First-principles data

| Crystal | Case | Functional | Remark | Result |
|---|---|---|---|---|
| aqueous reaction in which H₂O₂ oxidizes Si(OH)F₂-H at its Si–H bond | 3 further explicit waters, etchant at 1 mol/L, multistep oxidation | PBE0-D3(BJ)/SMD//B3LYP-D4 | this method missed its lab check; in ωB97M-V/SMD it lies below a neighboring minimum, so is no barrier from that side | activation free energy ΔG‡ from the isolated reactants to TS1 at 25 °C (H transfer with formation of the Si-O bond) 37.1 kJ mol⁻¹ |
| Si–Ge bond cleavage in SiH(GeH₃)₂-GeH₃ (a cluster model of SiGe) by HF in aqueous solution | 3 further explicit waters, etchant at 1 mol/L, associative path | PBE0-D3(BJ)/SMD//B3LYP-D4 | this method missed its lab check; in ωB97M-V/SMD it lies below a neighboring minimum, so is no barrier from that side | G(TS1) − ΣG(isolated reactants) at 25 °C (Si–F bond formation and 2 H transfers) 80.2 kJ mol⁻¹; ΔG(separated reactants → H-transfer TS3) at 25 °C 96.2 kJ mol⁻¹ |
| OH⁻ attack on SiHF₂-H in water leading to Si–H cleavage | 3 further explicit waters, etchant at 1 mol/L, associative path | ωB97M-V/SMD//B3LYP-D4 | this method missed its lab check; no saddle was found, so a constrained structure stands in for it | activation free energy ΔG‡ from the isolated reactants to TS1 at 25 °C (H transfer with formation of the Si-O bond) 32.0 kJ mol⁻¹; Gibbs free energy of TS3 (Si–O bond formation with H transfer) relative to the separated reactants at 25 °C 11.8 kJ mol⁻¹ |
| aqueous cleavage of the Ge-Si bond of GeH-Si at a corner of a ten-atom cage cut from silicon and capped with H, as on a (111) face, with Si elsewhere (a cluster model of SiGe) by OH⁻ | 3 further explicit waters, etchant at 1 mol/L, direct path with no adduct | ωB97M-V/SMD//B3LYP-D4 | this method missed its lab check; no saddle was found, so a constrained structure stands in for it | TS1 Gibbs energy at 25 °C referenced to the separated reactants (germanium–oxygen bond formation, germanium–silicon bond cleavage and hydrogen transfer) 116.7 kJ mol⁻¹ |
| aqueous cleavage of the Si-O bond of SiH(OH)2-OSiH3 (a cluster model of hydrogen silsesquioxane) by water (helped by H3PO4) | 3 further explicit waters, etchant at 1 mol/L, associative path | PBE0-D3(BJ)/SMD//B3LYP-D4 | this method missed its lab check; in ωB97M-V/SMD it lies below a neighboring minimum, so is no barrier from that side | ΔG‡(TS1) vs. separated reactants (Si–O formation, 25 °C) 55.0 kJ mol⁻¹; Gibbs energy ΔG of transition state 2 (transfer of hydrogen) relative to the infinitely separated reactants at 25 °C 71.5 kJ mol⁻¹; free energy of the third transition state (Si-O bond breaking with hydrogen transfer) with respect to the isolated reactants at 25 °C 68.8 kJ mol⁻¹ |
| the aqueous cleavage of the Ga-As bond of Ga(OH)2(H2O)-AsH2 (a cluster model of GaAs) by OH⁻ | 6 further explicit waters, etchant at 1 mol/L, hydrolysis | r2SCAN-D4/SMD//B3LYP-D4 | this method missed its lab check; no saddle was found, so a constrained structure stands in for it; includes the metal's uptake of water; the metal may hold too few waters | Gibbs energy of the first transition state relative to the separated reactants (Ga-As breaks, 25 °C) 13.2 kJ/mol |
| splitting of the silicon model compound SiH₂(OH)-Si(OH)₃ at the Si-Si bond by the F⁻ anion in water | 3 further explicit waters, etchant at 1 mol/L, associative path | r2SCAN-D4/SMD//B3LYP-D4 | this method missed its lab check; the vibrations don't confirm a saddle | ΔG‡(TS1) vs. separated reactants (Si–F formation, 25 °C) 25.3 kJ mol⁻¹ |
| F⁻ attack on a SiH(GeH₃)F-GeH₃ cluster representing SiGe with Si–Ge bond rupture in aqueous medium | 3 further explicit waters, etchant at 1 mol/L, associative path | r2SCAN-D4/SMD//B3LYP-D4 | this method missed its lab check; no saddle was found, so a constrained structure stands in for it; in ωB97M-V/SMD it lies below a neighboring minimum, so is no barrier from that side | ΔG‡(TS1) vs. separated reactants (Si–F formation, 25 °C) 30.3 kJ mol⁻¹ |
| the aqueous cleavage of the Ge-Ge bond of GeH(GeH3)F-GeH3 (a cluster model of germanium) by HF | 3 further explicit waters, etchant at 1 mol/L, associative path | LC-ωPBE-D3(BJ)/SMD//B3LYP-D4 | this method missed its lab check; in ωB97M-V/SMD it lies below a neighboring minimum, so is no barrier from that side | G(TS1) − ΣG(isolated reactants) at 25 °C (Ge–F bond formation and 2 H transfers) 41.9 kJ mol⁻¹; Gibbs energy change from the separated reactants to transition state 2 (Ge–Ge bond scission) at 25 °C 158.5 kJ mol⁻¹; ΔG‡ of TS3 (step with 2 H transfers) with respect to the separated reactants at 25 °C 158.9 kJ mol⁻¹ |
| the aqueous cleavage of the Si-O bond of SiF3-OSi(OH)2F (a cluster model of SiO2) by water (helped by H3PO4) | 3 further explicit waters, etchant at 1 mol/L, associative path | ωB97M-V/C-PCM//B3LYP-D4 | this method missed its lab check; no saddle was found, so a constrained structure stands in for it | ΔG‡(TS1) vs. separated reactants (Si–O formation, 25 °C) 51.6 kJ mol⁻¹ |
| the aqueous cleavage of the Si-O bond of Si(OSiH3)3-OSiH3 (a cluster model of SiO2) by acid hydrolysis with H3O⁺ | 3 further explicit waters, etchant at 1 mol/L, associative path | ωB97M-V/C-PCM//B3LYP-D4 | this method missed its lab check; the vibrations don't confirm a saddle; probably too high, as the hydronium must stay beside the bond | ΔG‡(TS1) vs. separated reactants (Si–O formation, 25 °C) 109.2 kJ mol⁻¹ |
| aqueous cleavage of the Si-O bond of Si(OSi(OH)3)(OH)2-OSi(OH)3 (a cluster model of SiO2) by water | 3 further explicit waters, in pure water, associative path | LC-ωPBE-D3(BJ)/SMD//B3LYP-D4 | this method missed its lab check; in ωB97M-V/SMD it lies below a neighboring minimum, so is no barrier from that side | G(TS1) − ΣG(isolated reactants) at 25 °C (Si–O bond formation and 2 H transfers) 68.7 kJ mol⁻¹; Gibbs energy ΔG of transition state 2 (transfer of hydrogen) relative to the infinitely separated reactants at 25 °C 70.2 kJ mol⁻¹ |
| aqueous GeH₃-SnH₃ + HF₂⁻ reaction (Ge–Sn cleavage, GeSn cluster model) | 3 further explicit waters, etchant at 1 mol/L, direct path with no adduct | r2SCAN-D4/SMD//B3LYP-D4 | this method missed its lab check; no saddle was found, so a constrained structure stands in for it | free energy of activation for step 1 (Ge-Sn bond rupture with Ge-F bond formation) relative to the separate reactants at 25 °C 115.2 kJ mol⁻¹; Gibbs free energy of TS2 (Ge–O bond formation) relative to the separated reactants at 25 °C 114.6 kJ mol⁻¹ |
| B–O scission in [BF₂(OH)-OH]⁻(aq) by HF(aq) | 3 further explicit waters, etchant at 1 mol/L, dissociative path | LC-ωPBE-D3(BJ)/SMD//B3LYP-D4 | this method missed its lab check; no saddle was found, so a constrained structure stands in for it | Gibbs energy of the first transition state relative to the separated reactants (B-O breaks, 25 °C) 62.0 kJ/mol; Gibbs free energy of TS2 (B–F bond formation) relative to the separated reactants at 25 °C 69.3 kJ mol⁻¹ |
| Si–O bond cleavage in SiF₃-OSiH₃ (SiO₂ cluster model) by HO₂⁻ in aqueous solution with the anion's O–O bond left intact | 3 further explicit waters, etchant at 1 mol/L, associative path | LC-ωPBE-D3(BJ)/SMD//B3LYP-D4 | this method missed its lab check; no saddle was found, so a constrained structure stands in for it; in ωB97M-V/SMD it lies below a neighboring minimum, so is no barrier from that side | ΔG‡(TS1) vs. separated reactants (Si–O formation, 25 °C) 18.8 kJ mol⁻¹ |
| aqueous reaction of H₃PO₄ with the In-silicate model cluster [In(OH)₃-OSi(OH)₃]⁻ to break the In-O bond | 3 further explicit waters, etchant at 1 mol/L, a path on which the metal first binds the new group | ωB97M-V/SMD//B3LYP-D4 | this method missed its lab check; no saddle was found, so a constrained structure stands in for it; includes the metal's uptake of water; the metal may hold too few waters; forms with a further bridge, which can be much lower, were left out | ΔG‡(TS1) vs. separated reactants (In–O formation, 25 °C) -31.5 kJ mol⁻¹ |